- Cs5La12Ga18Ge10 (space group Pmm2): r2SCAN+rVV10 atomic volume 29.4 Å³/atom
- La$_{5}$Si$_{4}$ (space group #92): PBEsol theoretical E$_{gap}$ 0.00 eV
- Mo3Ru (space group Pm-3n), (110) surface: r2SCAN surface energy 3.09 J/m2
- Cs8La10N2S17 (space group Cm): r2SCAN net magnetization 0.00 Bohr magnetons per atom